r2SCAN+rVV10 predicts that Tl3PrNd2Se6 (C2/m) has a formation energy of -1.58 eV per atom.
r2SCAN+rVV10 gives CsCoS2 (C2/m) a formation energy of -0.86 eV per atom.